DFT results

formula & space group & system & theory & result \\
\hline
Ru2Ni3Pt5Pd2 & Imm2 & - & HSE12 & spin polarization ratio near the Fermi energy -29.41 %; maximum local spin moment 2.212 μB \\
YMn₂GeSi & I4mm & (100) slab, 3.9-Å-thick slab & HSE & spin polarization ratio near the Fermi energy -16.94 %; maximum local spin moment 3.971 μB \\
Pd$_3$Cu & - & thin (0001)-oriented layer, ~9 Å thick, outermost Cu replaced by Mn & HSE & spin polarization ratio near the Fermi energy -43.56 %; maximum local spin moment 4.504 μB \\
Mn2Co2SiGe & Pmn21 & - & GGA-PBEsol & spin polarization ratio near the Fermi energy -25.12 %; maximum local spin moment 2.899 μB; MnCoSi–MnCoGe mixing energy (Pnma endmembers as reference) 4.680 meV per atom \\